Calculated properties

Compound & Symmetry & Method & Result \\
\hline
GdP & Fm-3m & r2SCAN & sunlight absorbed by an opaque piece 63 %; daylight through a 10 nm film 42 %; mean interband ε2 from 800 to 2500 nm 9.0 \\
ordered Ba$_{0.5}$Sr$_{0.5}$As$_{2}$ & Pm & r2SCAN+rVV10 & sunlight absorbed by an opaque piece 65 %; daylight through a 10 nm film 42 %; width of hyperbolic range 0.00 eV; mean interband ε2 from 800 to 2500 nm 7.8 \\
BaZrSe3 & C2221 & r2SCAN+rVV10 & sunlight absorbed by an opaque piece 71 %; daylight through a 10 nm film 55 %; width of hyperbolic range 0.00 eV; mean interband ε2 from 800 to 2500 nm 5.1 \\
K$_{2}$Tl$_{2}$Te$_{2}$S & C2/m & r2SCAN+rVV10 & sunlight absorbed by an opaque piece 63 %; daylight through a 10 nm film 65 %; width of hyperbolic range 0.75 eV; mean interband ε2 from 800 to 2500 nm 13 \\
SbSe & Imm2 & r2SCAN+rVV10 & sunlight absorbed by an opaque piece 53 %; daylight through a 10 nm film 28 %; width of hyperbolic range 0.00 eV; mean interband ε2 from 800 to 2500 nm 20 \\
Sb$_{4}$As$_{2}$Se$_{3}$ & C2/m & r2SCAN+rVV10 & sunlight absorbed by an opaque piece 40 %; daylight through a 10 nm film 16 %; width of hyperbolic range 0.18 eV; mean interband ε2 from 800 to 2500 nm 44 \\
ordered AuIn$_{0.5}$Al$_{0.5}$Se$_{2}$ & I$\bar{4}$ & r2SCAN+rVV10 & sunlight absorbed by an opaque piece 70 %; daylight through a 10 nm film 49 %; width of hyperbolic range 0.00 eV; mean interband ε2 from 800 to 2500 nm 2.8 \\
La5Y3P8 & R-3m & r2SCAN+rVV10 & sunlight absorbed by an opaque piece 65 %; daylight through a 10 nm film 46 %; width of hyperbolic range 0.00 eV; mean interband ε2 from 800 to 2500 nm 9.4 \\
Ca$_{2}$Sc$_{2}$Ge$_{2}$O & I4/mmm & r2SCAN & sunlight absorbed by an opaque piece 59 %; daylight through a 10 nm film 38 %; width of hyperbolic range 0.00 eV; mean interband ε2 from 800 to 2500 nm 12 \\
AuInZrTe$_{3}$ & Cmcm & r2SCAN+rVV10 & sunlight absorbed by an opaque piece 52 %; daylight through a 10 nm film 23 %; width of hyperbolic range 0.00 eV; mean interband ε2 from 800 to 2500 nm 14 \\
K$_{2}$LiMnCl$_{6}$ & P$\bar{3}$m1 & r2SCAN+U+rVV10 & sunlight absorbed by an opaque piece 85 %; daylight through a 10 nm film 96 %; width of hyperbolic range 0.52 eV; mean interband ε2 from 800 to 2500 nm 0.91 \\
Hf$_{2}$Rh$_{5}$Sb & Pbam & r2SCAN & sunlight absorbed by an opaque piece 45 %; daylight through a 10 nm film 17 %; width of hyperbolic range 0.00 eV; mean interband ε2 from 800 to 2500 nm 33 \\
YbPb2P2 & R-3m & r2SCAN+rVV10 & sunlight absorbed by an opaque piece 60 %; daylight through a 10 nm film 36 %; width of hyperbolic range 0.00 eV; mean interband ε2 from 800 to 2500 nm 13 \\
SrAuScS$_{3}$ & P2$_{1}$/m & r2SCAN & sunlight absorbed by an opaque piece 72 %; daylight through a 10 nm film 69 %; width of hyperbolic range 0.10 eV; mean interband ε2 from 800 to 2500 nm 6.7 \\
NiAlON & P4/nmm & r2SCAN & sunlight absorbed by an opaque piece 67 %; daylight through a 10 nm film 41 %; width of hyperbolic range 0.25 eV; mean interband ε2 from 800 to 2500 nm 7.5 \\
LaRhC$_{2}$ & Cc & r2SCAN & sunlight absorbed by an opaque piece 57 %; daylight through a 10 nm film 28 %; width of hyperbolic range 0.00 eV; mean interband ε2 from 800 to 2500 nm 6.9 \\